Simulation summary

| Formula | Case | Theory | Remark | Result |
|---|---|---|---|---|
| clean RuAl(110) surface | ordered monolayer of the carboxylic acid C12H24O2 (R-COOH → RCOO* + ½ H2, R = undecyl), packing density 3.99 molecules/nm², 1 per supercell | rev-vdW-DF2 | this kind of calculation missed its lab check; r2SCAN+rVV10's magnetism here may be an artefact; such changes were mostly too negative | coating-induced work function change -1.03 eV |
| bare monoclinic HfO2(001) | ordered monolayer of the thiol C6HF5S (R-SH → RS* + H*, R = pentafluorophenyl, H* on a surface anion), 2.53 molecules per nm², 2 per cell | BEEF-vdW on rev-vdW-DF2 geometries | this kind of calculation missed its lab check; such changes were mostly too negative; the surface may rebuild to a lower form; includes a rearrangement of the surface | coating-induced work function change Δφ from the vacuum level shift under flat-band conditions 0.66 eV |
| bare anatase TiO2(101) | ordered monolayer of the phosphonic acid C12H24F3O3P (R-PO(OH)2 → RPO3H* + H*, R = 12,12,12-trifluorododecyl, H* on a surface anion), 3.45 molecules per nm², 2 per cell | BEEF-vdW on rev-vdW-DF2 geometries | this kind of calculation missed its lab check; such changes were mostly too negative | coating-induced work function change Δφ from the vacuum level shift under flat-band conditions 0.06 eV |
| 4H-SiC(0001), with one OH on each top Si atom | ordered monolayer of the aminosilane C16H34F3NSi (O-H* + R-SiMe2(NMe2) → O-SiMe2R* + HNMe2, R = 12,12,12-trifluorododecyl), packing density 2.44 molecules/nm², 1 per supercell | optB88-vdW on rev-vdW-DF2 geometries | this kind of calculation missed its lab check; on the hexagonally stacked one of this polytype's two terraces; such changes were mostly too negative; the uncoated slab has two close forms, which differ in work function | coating-induced work function change Δφ from the vacuum level shift under flat-band conditions 0.49 eV |
| clean Co(0001) single-crystal surface | ordered monolayer of the alkyne C12H5F17 (R-C≡CH → RCC* + ½ H2, R = 1H,1H,2H,2H-perfluorodecyl), packing density 2.72 molecules/nm², 1 per supercell | rev-vdW-DF2 | this kind of calculation missed its lab check; such changes were mostly too negative | coating-induced work function change 0.34 eV |
| H/Ge(111) (1 ML, on-top sites) | ordered monolayer of the alkyne C6H10 (Ge-H* + R-C≡CH → Ge-CH=CHR*, R = butyl), packing density 3.61 molecules/nm², 1 per supercell | optB88-vdW on rev-vdW-DF2 geometries | this kind of calculation missed its lab check; such changes were mostly too negative | coating-induced work function change Δφ from the vacuum level shift under flat-band conditions -0.85 eV |
| bare AlN(10-10) | ordered monolayer of the carboxylic acid C12H24O2 (R-COOH → RCOO* + H*, R = undecyl, H* on a surface anion), 3.24 molecules per nm², 1 per cell | BEEF-vdW on rev-vdW-DF2 geometries | this kind of calculation missed its lab check; such changes were mostly too negative | coating-induced work function change Δφ from the vacuum level shift under flat-band conditions -1.38 eV |
| clean Ta(110) single-crystal surface | ordered monolayer of the phosphonic acid C18H39O3P (R-PO(OH)2 → RPO3* + H2, R = octadecyl), packing density 4.35 molecules/nm², 1 per supercell | r2SCAN+rVV10 on rev-vdW-DF2 geometries | this kind of calculation missed its lab check; such changes were mostly too negative | coating-induced work function change -2.34 eV |